Calculated properties

Y₃GaS₆ (Cmc2₁) was studied in r2SCAN meta-GGA, where its max. phonon frequency equals 386 1/cm, its frequency of the uppermost LO branch as q → 0 equals 386 1/cm, its average phonon frequency ⟨ω⟩ equals 206 1/cm, its Debye characteristic temperature from the first moment of the phonon spectrum equals 394 K, its largest gap in the phonon spectrum equals 10 1/cm and its zero-point energy equals 38.2 meV atom⁻¹.
RhF₃ (R-3c) was studied in r2SCAN meta-GGA, where its max. phonon frequency equals 610 1/cm, its frequency of the uppermost LO branch as q → 0 equals 610 1/cm, its average phonon frequency ⟨ω⟩ equals 336 1/cm, its Debye characteristic temperature from the first moment of the phonon spectrum equals 644 K, its largest gap in the phonon spectrum equals 43 1/cm and its zero-point energy equals 62.4 meV atom⁻¹.
Within r2SCAN meta-GGA, Ag₂HgSiS₄ (I-42m) is found to have a max. phonon frequency of 523 1/cm, a frequency of the uppermost LO branch as q → 0 of 523 1/cm, an average phonon frequency ⟨ω⟩ of 198 1/cm, a Debye characteristic temperature from the first moment of the phonon spectrum of 379 K, a largest gap in the phonon spectrum of 91 1/cm and a zero-point energy of 36.7 meV atom⁻¹.
Within r2SCAN meta-GGA, Li₂TiF₆ (P4₂/mnm) is found to have a max. phonon frequency of 719 1/cm, a frequency of the uppermost LO branch as q → 0 of 719 1/cm, an average phonon frequency ⟨ω⟩ of 315 1/cm, a Debye characteristic temperature from the first moment of the phonon spectrum of 603 K, a largest gap in the phonon spectrum of 15 1/cm and a zero-point energy of 58.5 meV atom⁻¹.
CsRb₂TlCl₄ (P2/m) was studied in r2SCAN+rVV10, where its max. phonon frequency equals 178 1/cm, its frequency of the uppermost LO branch as q → 0 equals 178 1/cm, its average phonon frequency ⟨ω⟩ equals 87 1/cm, its Debye characteristic temperature from the first moment of the phonon spectrum equals 167 K, its largest gap in the phonon spectrum equals 0 1/cm and its zero-point energy equals 16.2 meV atom⁻¹.
Within r2SCAN meta-GGA, Cs₃AuGe₄ (Pmmn) is found to have a max. phonon frequency of 265 1/cm, an average phonon frequency ⟨ω⟩ of 98 1/cm, a Debye characteristic temperature from the first moment of the phonon spectrum of 187 K, a largest gap in the phonon spectrum of 58 1/cm, a zero-point energy of 18.2 meV atom⁻¹ and a specific heat cv at 298 K of 0.219 J/g·K.
Within r2SCAN+rVV10, ordered Sn₀.₅Ge₀.₅Te (R-3m) (remark: has imaginary modes; may be too low, without LO-TO splitting) is found to have a max. phonon frequency of 160 1/cm.
YSc3(BO3)4 (P-1) was studied in r2SCAN meta-GGA, where its max. phonon frequency equals 1382 1/cm, its frequency of the uppermost LO branch as q → 0 equals 1382 1/cm, its average phonon frequency ⟨ω⟩ equals 526 1/cm, its Debye characteristic temperature from the first moment of the phonon spectrum equals 1010 K, its largest gap in the phonon spectrum equals 256 1/cm and its zero-point energy equals 97.9 meV atom⁻¹.